{"formula": "bare Rh(111) surface", "case": "gain peak (mostly the symmetric C-H stretch of CH3 bonded to Al and Rh) in the infrared difference spectrum (after less before, reacting groups only, field normal to the surface, 20 cm-1 line width) of the step AlMe3 → AlMe2* + Me*, cell area 1.0 nm²", "xc": "r²SCAN+rVV10", "remark": "not checked against measurements; the product may have lower forms", "ΔI_IR gained per cell (equal-height single line) [km/mol]": 4.3}
{"formula": "bare Mo(110) surface", "case": "gain peak (mostly the symmetric C-H stretch of CH3 bonded to In) in the infrared difference spectrum (after less before, reacting groups only, field normal to the surface, 20 cm-1 line width) of the step InMe3 → InMe2* + Me*, cell area 1.1 nm²", "xc": "r²SCAN+rVV10", "remark": "not checked against measurements; the product may have lower forms", "ΔI_IR gained per cell (equal-height single line) [km/mol]": 11}